Calculated properties

Compound, Symmetry, Theory, Result
triclinic C₂₆H₂₈CdN₄O₈, P-1, r2SCAN+rVV10, Bader volume averaged over N sites 13.7 Å3; Bader volume averaged over H sites 5.6 Å3; Bader volume averaged over Cd sites 14.6 Å3; Bader volume averaged over C sites 9.5 Å3; Bader volume averaged over O sites 15.6 Å3
tetragonal BaCaF₈Hg₂, I-4m2, r2SCAN, abs(CQ) for Ca 0.805 MHz; highest-frequency Ca NQR line 0.172 MHz; Vzz(F) -4.52 ×10²¹ V/m²; EFG asymmetry parameter η at the F site 0.68
trigonal C₃N₃Si₂Ti₈, P-3m1, r2SCAN, "CIELAB lightness L* 80; CIELAB a* (+ red, − green) 0.00; b* coordinate in CIELAB colour space 10; chroma C* 10"
monoclinic InO₃Ta, C2/m, r2SCAN, C44 5.0 GPa; C55 28.7 GPa; C66 26.1 GPa; C15 20.5 GPa; C25 9.6 GPa; C35 12.9 GPa
Au2InBi, Pmmn, r2SCAN, N(EF) including spin-orbit coupling 0.35 per eV per atom
orthorhombic CeGeRh, Pnma, r2SCAN, intensity reflection coefficient at 450 nm 47 %; intensity reflection coefficient at 550 nm 49 %; intensity reflection coefficient at 633 nm 49 %; intensity reflection coefficient at 650 nm 49 %
NbRh6Ir2, C2/m, r2SCAN, "CIELAB lightness L* 88; CIELAB a* (+ red, − green) 0.00; b* coordinate in CIELAB colour space 2; chroma C* 2"
La2Cu3AgSn4, P-4m2, r2SCAN, theoretical band gap in the presence of spin-orbit coupling 0.00 eV